First-principles data

NBT [Fm-3m] / SevenNet-l3i5 (machine-learned potential) / volume: 11.8 Å³ per atom
GaAlN2 [R3m] / MS2 / calculated smallest direct gap: 2.925 eV